- SF6 adsorption on clean P6_3mc ZnO(10-10), molecularly adsorbed at 0.75 per nm²: HSE06-D3//r²SCAN+rVV10 (remark: not checked against measurements) adsorption energy (negative if bound) -0.30 eV
- HI adsorbed on Cl-precovered Ir(111) with 7.8 Cl atoms per nm², 1.03 nm² of surface per periodic cell: rev-vdW-DF2 (remark: this method missed its lab check on clean surfaces; the layer rearranges into a higher form than its reference, and a lower one may exist; the search may have missed a lower arrangement of the layer) adsorption energy E_ads (negative = bound) -0.37 eV
- AlCl3 on Al3Ta(110) with Al termination and an Cl precoverage of 8.6 per nm², 1.4 nm² of surface per periodic cell: r²SCAN+rVV10//rev-vdW-DF2 (remark: the same calculation in rev-vdW-DF2 missed its lab check on clean surfaces; the surface itself rearranges; the layer rearranges into a higher form than its reference, and a lower one may exist; an adsorbed state may be short-lived; the layer has a lower arrangement that the search missed; may include a further rebuilding of the surface) adsorption energy E_ads (negative = bound) 0.21 eV, weakening of adsorption relative to the clean surface (positive if weaker) 2.65 eV
- W(CO)6 adsorbed on the bare (0001) facet of Ti, molecularly adsorbed at 0.84 per nm²: r²SCAN+rVV10 (remark: this method missed its lab check; may include a change of the slab's magnetic state; the slab's magnetism is unchecked; the slab's magnetism is probably much exaggerated) adsorption energy (negative if bound) -11.39 eV
- Ti(CH3)Cl3 adsorbate on the Al termination of Al3Ti(110) with an existing CH3 adlayer (7.1 CH3 nm⁻²), 1.4 nm² of surface per periodic cell: rev-vdW-DF2 (remark: this method missed its lab check on clean surfaces; an adsorbed state may be short-lived; the layer has a lower arrangement that the search missed; the search may have missed a lower arrangement of the layer; the layer is metastable) adsorption energy E_ads (negative = bound) -0.36 eV
- O3 adsorbed on Rh(100): r²SCAN+rVV10//rev-vdW-DF2 (remark: the same calculation in rev-vdW-DF2 missed its lab check; a stray imaginary mode, so a lower structure may lie near; some starts fell apart, so it may be short-lived) adsorption energy E_ads (negative = bound) -3.60 eV, formation energy relative to H2O(g) and H2(g) 5.66 eV
- atomic F adsorbed on Ru(0001) precovered with 11.8 F per nm², 1.02 nm² cell: r²SCAN+rVV10//rev-vdW-DF2 (remark: the same calculation in rev-vdW-DF2 missed its lab check on clean surfaces) adsorption energy E_ads (negative = bound) -3.05 eV, weakening of adsorption relative to the clean surface (positive if weaker) 1.17 eV
- CoCp(CO)2 adsorbed on W(110), with half a layer of O in threefold hollows (2×1), molecularly adsorbed at 0.88 per nm²: vdW-DF2 (remark: not checked against measurements; at best metastable, as a reacted form is lower in r2SCAN+rVV10) adsorption energy (negative if bound) -0.22 eV
- AlCl3 adsorbed on Al-terminated RuAl(100) precovered with 1.9 dmbd per nm², 1.61 nm² cell, dmbd: 2,3-dimethylbutadiene: r²SCAN+rVV10//rev-vdW-DF2 (remark: the same calculation in rev-vdW-DF2 missed its lab check on clean surfaces) adsorption energy E_ads (negative = bound) -2.63 eV
- SiI2 on Si-terminated NbSi2(10-12) with 15.6 preadsorbed Si atoms per nm², 1.53 nm² of surface per periodic cell: optB88-vdW//rev-vdW-DF2 (remark: the same calculation in rev-vdW-DF2 missed its lab check on clean surfaces; the surface itself rearranges; the layer rearranges into a lower form than its reference; an adsorbed state may be short-lived; the layer has a lower arrangement that the search missed; the layer is metastable) adsorption energy E_ads (negative = bound) -2.93 eV
- SiCl3OC(CH3)(CHC(CH3)(O)) adsorbed on Sc/Si-terminated ScSi(010) (axes c < a < b): RPBE//rev-vdW-DF2 (remark: the same calculation in rev-vdW-DF2 missed its lab check; a lower, chelated state may have been missed) adsorption energy E_ads (negative = bound) -1.55 eV, ΔEf (references: CH4(g), H2O(g), SiH4(g), HCl(g), H2(g)) 2.50 eV
- adsorbed AlH(CH3)2 on the Al-terminated (001) surface of θ-CuAl2 with a 1-dimethylamino-2-propoxide (dmap) precoverage of 2.2 per nm², 1.83 nm² cell, dmap: 1-dimethylamino-2-propoxide: r²SCAN+rVV10//rev-vdW-DF2 (remark: the same calculation in rev-vdW-DF2 missed its lab check on clean surfaces; the layer rearranges into a higher form than its reference, and a lower one may exist) adsorption energy E_ads (negative = bound) -1.48 eV
- SiMe2(NMe2)2 adsorbed on fluorinated anatase TiO2(101), with 5.2 terminal F and 5.2 bridging F per nm², molecularly adsorbed at 0.86 per nm²: r²SCAN+rVV10 (remark: not checked against measurements; the gap nearly closes, so it's sensitive to the cell and method) adsorption energy (negative if bound) -1.05 eV
- thiophene adsorbed on Si(111), with one H on each top Si atom, molecularly adsorbed at 0.87 per nm²: r²SCAN+rVV10 (remark: not checked against measurements) adsorption energy (negative if bound) -0.30 eV
- NiCp(NO) adsorbed on Ni-terminated δ-Ni2Si(100) (axes b < a < c) precovered with 5.7 CH3 per nm², 1.05 nm² cell: r²SCAN+rVV10//rev-vdW-DF2 (remark: the same calculation in rev-vdW-DF2 missed its lab check on clean surfaces; the layer rearranges into a higher form than its reference, and a lower one may exist) adsorption energy E_ads (negative = bound) -1.76 eV
- SiH2Cl2 adsorbed on Si-terminated NiSi2(111) precovered with 15.6 Si per nm², 1.15 nm² cell: rev-vdW-DF2 (remark: this method missed its lab check on clean surfaces) adsorption energy E_ads (negative = bound) -0.31 eV, weakening of adsorption relative to the clean surface (positive if weaker) 0.04 eV